Crystal & Case & Method & Remark & Result \\
\hline
aluminum nitride & substitutional Ti impurity at the Al site next to a substitutional Mg impurity at the Al site (TiAl–MgAl), charge +1, spin 1/2, about Cs symmetry, nucleus: N with 4 Al at 1.89 to 1.90 Å, 2.91 Å from the atom with the most spin & PBEsol on HSE06 geometries & - & ¹⁴N isotropic hyperfine coupling constant 1.50 MHz; axial part b of the ¹⁴N hyperfine interaction (A∥ = a$_{iso}$ + 2b) 3.19 MHz; ¹⁴N NQCC 0.37 MHz; Voronoi atomic spin population ρ 0.061 electrons \\
beta-silicon nitride & vacancy on the N sublattice next to a substitutional Hf impurity at the Si site (VN–HfSi), charge 0, spin 1/2, on the N site with 3 Si at a mean 1.73 Å, about Cs symmetry, nucleus: N with 2 Si at 1.71 Å and 1 Hf at 2.07 Å, 2.07 Å from the atom with the most spin & DD-PBE0 on HSE06 geometries & - & ¹⁴N isotropic hyperfine coupling constant 0.88 MHz; axial part b of the ¹⁴N hyperfine interaction (A∥ = a$_{iso}$ + 2b) 2.42 MHz; Voronoi atomic spin population ρ 0.052 electrons \\
cubic boron nitride & substitutional Mg impurity at the B site next to a substitutional Mg impurity at the B site (MgB–MgB), charge -1, spin 1/2, about C2v symmetry, nucleus: N with 4 B at 1.54 to 1.58 Å, 2.37 Å from the atom with the most spin, mean of 4 alike & PBEsol on HSE06 geometries & - & ¹⁴N isotropic hyperfine coupling constant 2.46 MHz; axial part b of the ¹⁴N hyperfine interaction (A∥ = a$_{iso}$ + 2b) 2.08 MHz; ¹⁴N NQCC 0.42 MHz; Voronoi atomic spin population ρ 0.032 electrons \\
gallium nitride & substitutional P impurity at the N site next to a substitutional Fe impurity at the Ga site (PN–FeGa), charge +1, spin 2, about C3v symmetry, nucleus: N with 1 Fe at 1.91 Å and 3 Ga at 1.96 to 1.98 Å, 1.91 Å from the atom with the most spin, mean of 3 alike & HSE06 & may be spin-contaminated & ¹⁴N isotropic hyperfine coupling constant 3.95 MHz; axial part b of the ¹⁴N hyperfine interaction (A∥ = a$_{iso}$ + 2b) 0.84 MHz; ¹⁴N NQCC 0.65 MHz; EFG asymmetry parameter η 0.75; Voronoi atomic spin population ρ 0.128 electrons; site-projected net spin of s character (PAW sphere) 0.006 electrons \\